r²SCAN+rVV10//rev-vdW-DF2 run on the reaction MoO2(acac)2(g) + 2 Si2H6(g) → Mo(s) + 2 CH3CCC(CH3)O(g) + 4 SiO(g) + 7 H2(g), acac: acetylacetonate (remark: this method missed its lab check, putting depositions too far uphill) finished: reaction energy (electronic) = 11.60 eV, ΔG_rxn (200 °C, each gas at 1 bar) = 4.06 eV, ΔG_rxn (300 °C, each gas at 1 bar) = 2.65 eV, ΔG_rxn (400 °C, each gas at 1 bar) = 1.24 eV
r²SCAN+rVV10//rev-vdW-DF2 run on reaction Ru(chd)(CO)3(g) + 3 O3(g) → Ru(s) + C6H6(g) + 3 CO2(g) + H2(g) + 3 O2(g), chd: 1,3-cyclohexadiene (remark: this method missed its lab check, putting depositions too far uphill) finished: reaction energy (electronic) = -12.21 eV, ΔG_rxn (200 °C, each gas at 1 bar) = -14.77 eV, ΔG_rxn (300 °C, each gas at 1 bar) = -15.27 eV, ΔG_rxn (400 °C, each gas at 1 bar) = -15.76 eV
optB88-vdW//rev-vdW-DF2 run on reaction Co(CH2CHCH2)(CO)3(g) + 2 SiH4(g) → CoSi2(s) + 3/2 C2H2(g) + 3 CO(g) + 5 H2(g) (remark: this method missed its lab check, putting depositions too far uphill) finished: reaction energy (electronic) = 4.34 eV, ΔG_rxn (200 °C, each gas at 1 bar) = -0.22 eV, ΔG_rxn (300 °C, each gas at 1 bar) = -1.04 eV, ΔG_rxn (400 °C, each gas at 1 bar) = -1.88 eV
optB88-vdW//rev-vdW-DF2 run on deposition of IrSi(s) from IrF6(g) and 5/2 SiH3Cl(g), releasing 3/2 SiF4(g), 5/2 H2(g) and 5/2 HCl(g) (remark: this method missed its lab check, putting depositions too far uphill) finished: reaction energy (electronic) = -13.06 eV, ΔG_rxn (200 °C, each gas at 1 bar) = -14.69 eV, ΔG_rxn (300 °C, each gas at 1 bar) = -15.01 eV, ΔG_rxn (400 °C, each gas at 1 bar) = -15.33 eV
r²SCAN+rVV10//rev-vdW-DF2 run on reaction Rh(CH2CHCH2)(CO)2(g) + 1/2 H2(g) → Rh(s) + CH3CHCH2(g) + 2 CO(g) (remark: this method missed its lab check, putting depositions too far uphill) finished: reaction energy (electronic) = 0.69 eV, ΔG_rxn (200 °C, each gas at 1 bar) = -0.37 eV, ΔG_rxn (300 °C, each gas at 1 bar) = -0.59 eV, ΔG_rxn (400 °C, each gas at 1 bar) = -0.81 eV
rev-vdW-DF2 run on reaction Ir(EtCp)(cod)(g) + 9/4 CH3OH(g) → Ir(s) + 15/2 C2H4(g) + 9/4 CO(g), cod: 1,5-cyclooctadiene (remark: this method missed its lab check, putting depositions too far uphill) finished: reaction energy (electronic) = 5.82 eV, ΔG_rxn (200 °C, each gas at 1 bar) = -0.19 eV, ΔG_rxn (300 °C, each gas at 1 bar) = -1.30 eV, ΔG_rxn (400 °C, each gas at 1 bar) = -2.40 eV
RPBE//rev-vdW-DF2 run on reaction NiCp2(g) + 4 SiH2I2(g) → NiSi2(s) + 2 CpH(g) + 2 SiI4(g) + 3 H2(g) (remark: this method missed its lab check, putting depositions too far uphill) finished: reaction energy (electronic) = -1.65 eV, ΔG_rxn (200 °C, each gas at 1 bar) = -2.34 eV, ΔG_rxn (300 °C, each gas at 1 bar) = -2.49 eV, ΔG_rxn (400 °C, each gas at 1 bar) = -2.64 eV
optB88-vdW//rev-vdW-DF2 run on reaction 2 CoCp(CO)2(g) + SiCl4(g) + 3 H2(g) → Co2Si(s) + 2 CpH(g) + 4 CO(g) + 4 HCl(g) (remark: this method missed its lab check, putting depositions too far uphill) finished: reaction energy (electronic) = 5.30 eV, ΔG_rxn (200 °C, each gas at 1 bar) = 2.22 eV, ΔG_rxn (300 °C, each gas at 1 bar) = 1.59 eV, ΔG_rxn (400 °C, each gas at 1 bar) = 0.99 eV
r²SCAN+rVV10//rev-vdW-DF2 run on reaction 2 RuSi(s) + RuO4(g) → 2 SiO2(s) + 3 Ru(s) (remark: this method missed its lab check, putting depositions too far uphill) finished: reaction energy (electronic) = -12.92 eV, ΔG_rxn (200 °C, each gas at 1 bar) = -11.70 eV, ΔG_rxn (300 °C, each gas at 1 bar) = -11.47 eV, ΔG_rxn (400 °C, each gas at 1 bar) = -11.25 eV
optB88-vdW//rev-vdW-DF2 run on reaction 2 Ni(CH2CHCH2)2(g) + 4 SiHCl3(g) → Ni2Si(s) + 3 SiCl4(g) + 4 CH3CHCH2(g) (remark: this method missed its lab check, putting depositions too far uphill) finished: reaction energy (electronic) = -4.70 eV, ΔG_rxn (200 °C, each gas at 1 bar) = -5.14 eV, ΔG_rxn (300 °C, each gas at 1 bar) = -5.30 eV, ΔG_rxn (400 °C, each gas at 1 bar) = -5.44 eV
RPBE//rev-vdW-DF2 run on reaction 3 Mo(N(CH3)2)4(g) + 1/2 Si2Cl6(g) → Mo3Si(s) + 12 CH3NCH2(g) + 9/2 H2(g) + 3 HCl(g) (remark: this method missed its lab check, putting depositions too far uphill) finished: reaction energy (electronic) = 7.79 eV, ΔG_rxn (200 °C, each gas at 1 bar) = -5.47 eV, ΔG_rxn (300 °C, each gas at 1 bar) = -7.81 eV, ΔG_rxn (400 °C, each gas at 1 bar) = -10.15 eV
rev-vdW-DF2 run on reaction TaF5(g) + 5 [Al(CH3)2Cl]2(g) → Ta(s) + 5 Al(CH3)2F(g) + 5 Al(CH3)Cl2(g) + 5 CH3(g) (remark: this method missed its lab check, putting depositions too far uphill) finished: reaction energy (electronic) = 14.44 eV, ΔG_rxn (200 °C, each gas at 1 bar) = 6.46 eV, ΔG_rxn (300 °C, each gas at 1 bar) = 4.97 eV, ΔG_rxn (400 °C, each gas at 1 bar) = 3.50 eV